First-principles data

Task: estimate the RPBE result for the Pd4B(111) surface in Fdd2.
Answer: O adsorption energy (RPBE) 0.00 eV, RPBE Ead(CO) -1.17 eV and energy of adsorption of O minus that of CO using the Hammer–Hansen–Nørskov revised PBE (RPBE) functional 1.17 eV

Task: estimate the r2SCANh result for Zn16SnSi15N32 in P1.
Answer: ΔHf -0.9 eV atom⁻¹

Q: What does r2SCAN+rVV10 give for GdCu8Cd3GaGe3Te4Se12 in Pm?
A: The ΔHf is -0.5 eV atom⁻¹.

Task: estimate the r2SCAN result for the Hf4MoGe3(210) surface in I4/mcm.
Answer: work function Φ 4.0 eV

Q: What does r2SCAN give for the Eu3GaO(211) surface in Imma?
A: The surface energy is 0.9 J/m².

Q: What does r2SCAN give for Ni12Zn9Sn2Ge in Pmmm?
A: The magnetization M is 0.0 μ_B/atom.

Task: estimate the HSE06 result for Na4PbMgIn2Se2S6 in P2/m.
Answer: calculated Eg (direct) 0.86 eV and calculated electronic band gap Eg with SOC included 0.40 eV

Task: estimate the r2SCAN+rVV10 result for CsIn2Sb3 in Pm.
Answer: compression modulus 26 GPa

Q: What does r2SCAN give for BaTh5N6 in C2/m?
A: The compression modulus is 153 GPa.

Task: estimate the r2SCAN result for Ti3Al2Si4 in Imm2.
Answer: modulus of rigidity 102 GPa and Young's modulus E 242 GPa

Q: What does r2SCAN+rVV10 give for AlNbCl8 in C2/c?
A: The ΔHf is -1.7 eV atom⁻¹.

Task: estimate the r2SCAN+rVV10 result for Ca3Pd3(BO3)4 in I-43d.
Answer: compression modulus 76 GPa

Q: What does HSE06 give for YBiW2N6 in R3?
A: The magnetization M is 0.0 μ_B/atom.

Q: What does r2SCAN+D4 give for ZnAl2S4 in P-3m1?
A: The modulus of rigidity is 23 GPa and the Young's modulus E is 59 GPa.

Q: What does r2SCAN give for the Al3CrO6(01-12) surface in R3?
A: The surface energy is 1.8 J/m².

Task: estimate the r2SCAN+rVV10 result for GaAl5P6 in P31m.
Answer: compression modulus 91 GPa